Within r²SCAN, an O atom (bonded to 2 In and 1 Zn; to 3 In without the defect; 3.90 Å from the defect) at an O vacancy (charge +2; the missing O was bonded to 2 In and 1 Zn; nearest metals Zn at 2.0 Å, In at 2.3 Å, In at 2.6 Å, Ga at 3.2 Å and Zn at 3.3 Å) in a-In–Ga–Zn–O with cation ratio In:Ga:Zn = 3:1:2 (remark: such values missed their lab check; a learned potential made the glass; the sign means little, as η is near 1) is found to have a C_Q(¹⁷O) of -4.02 MHz and a η (EFG) of 0.90.
An O atom (bonded to 3 Zn; to 1 Ga and 3 Zn without the defect; 3.91 Å from the defect) at interstitial H (charge -1; as a hydroxyl; nearest metals Zn at 2.4 Å, Zn at 2.6 Å, Ga at 2.7 Å, In at 2.8 Å and In at 2.8 Å) in amorphous In-Ga-Zn oxide (In:Ga:Zn = 4:2:3) was studied in r²SCAN (remark: such values missed their lab check; a learned potential made the glass; metals trap two of the electrons, and in HSE06 such forms are almost never as stable as charge +1), where its C_Q(¹⁷O) equals 4.09 MHz and its η (EFG) equals 0.59.
An O atom (bonded to 1 In and 2 Ga; 2.73 Å from the defect) at an O vacancy holding two H (charge +2; as one H on metal and a hydroxyl; the missing O was bonded to 2 In, 1 Ga and 1 Zn; nearest metals Ga at 1.7 Å, In at 2.2 Å, Zn at 2.6 Å, In at 2.7 Å and Ga at 3.7 Å) in a-In–Ga–Zn–O with cation ratio In:Ga:Zn = 1:3:2 was studied in LAK on r2SCAN geometries (remark: such values missed their lab check; a learned potential made the glass), where its C_Q(¹⁷O) equals 3.65 MHz.
Within LAK on r2SCAN geometries, an O atom (neighbours Zn at 1.93 Å (which has 4 O), Zn at 2.10 Å (4 O), In at 2.13 Å (5 O), In at 2.42 Å (4 O); 3.05 Å from the defect) at an O vacancy holding one H (charge -1; as H on metal; the missing O was bonded to 2 In and 2 Zn; nearest metals In at 1.6 Å, In at 1.9 Å, In at 2.5 Å, Zn at 2.5 Å and Zn at 2.8 Å) in a-In–Ga–Zn–O with cation ratio In:Ga:Zn = 5:1:6 (remark: such values missed their lab check; a learned potential made the glass; it may ionize in a larger cell; metals trap two of the electrons, and in HSE06 such forms are almost never as stable as charge +1; includes a lasting rearrangement of the glass) is found to have a C_Q(¹⁷O) of -2.36 MHz and a η (EFG) of 0.64.